Within GW (G0W0 from r2SCAN), tetragonal Al$_4$CON$_2$ (I$\bar{4}$2m) is found to have a computed band gap of 3.70 eV.
tetragonal TiSn$_4$O$_{10}$ (P4$_2$/mnm) was studied in DFT (r2SCAN), where its computed band gap equals 2.55 eV.
monoclinic Ca$_7$V$_3$N$_9$ (P2$_1$/m) was studied in hybrid DFT (HSE06), where its computed band gap equals 1.23 eV.
Within G0W0 with spin-orbit coupling, Sn2Te5 (C2/m) is found to have a computed band gap of 0.41 eV.
tetragonal ordered Mg$_{0.8}$Zn$_{0.2}$O (I4/m) was studied in hybrid DFT (HSE06), where its computed band gap equals 5.21 eV.
Within hybrid DFT (HSE06), tetragonal KAgMg$_2$F$_6$ (P4/mmm) is found to have a computed band gap of 5.30 eV.
CaF2 (Fm-3m) was studied in hybrid DFT (HSE06), where its computed band gap equals 9.46 eV. Measurements on CaF2 (Fm-3m) find a band gap of 12.0 eV (298 K).
Within G0W0 with spin-orbit coupling, monoclinic Ag$_2$In$_2$Se$_3$S (C2) is found to have a computed band gap of 1.17 eV.
Within hybrid DFT (HSE06), hexagonal Zn(SH)Br (P6$_3$mc) is found to have a computed band gap of 4.20 eV.
Within DFT (r2SCAN), monoclinic titanium pyroarsenate (C2/c) is found to have a computed band gap of 3.26 eV.
cubic SrPdSi (P2$_1$3) was studied in DFT (r2SCAN), where its computed band gap equals 0.00 eV.
tetragonal AgCuZnSnTe$_4$ (I$\bar{4}$) was studied in r2SCANh, where its computed band gap equals 0.48 eV.
Within hybrid DFT (HSE06), tetragonal manganese tantalate (P4$_2$/mnm) is found to have a computed band gap of 3.12 eV.
rhombohedral Ba$_{15}$PbZr$_4$Ti$_{12}$O$_{48}$ (R3m) was studied in hybrid DFT (HSE06), where its computed band gap equals 4.28 eV.
Within DFT (r2SCAN), hexagonal Tm$_6$CoBi$_2$ (P$\bar{6}$2m) (remark: 4f levels left out) is found to have a computed band gap of 0.00 eV.
Sc5ZrN4 (C2/m) was studied in DFT (r2SCAN), where its computed band gap equals 0.00 eV.
tetragonal ordered Hg$_{0.2}$Zn$_{0.8}$S (I$\bar{4}$) was studied in DD-r2SCANH with spin-orbit coupling, where its computed band gap equals 3.01 eV.
Ga2TeS2 (I41md) was studied in DFT (r2SCAN), where its computed band gap equals 2.49 eV.
Within revTPSS, orthorhombic SrMg$_4$Ga$_2$ (Cmmm) is found to have a computed band gap of 0.00 eV.
orthorhombic Fe$_3$HfO$_8$ (Immm) was studied in DFT (r2SCAN), where its computed band gap equals 0.39 eV.
Within hybrid DFT (HSE06), ZrO2 (P42/nmc) is found to have a computed band gap of 5.71 eV. As measured, it has a band gap of 5.8 eV (tetragonal).
Within hybrid DFT (HSE06), orthorhombic rubidium ferrate (Pnma) is found to have a computed band gap of 3.59 eV.
Within hybrid DFT (HSE06), Ca5Ta4O15 (P-3c1) is found to have a computed band gap of 5.26 eV.
Within GW (G0W0 from r2SCAN), monoclinic CaPdO$_2$ (C2/m) is found to have a computed band gap of 2.75 eV.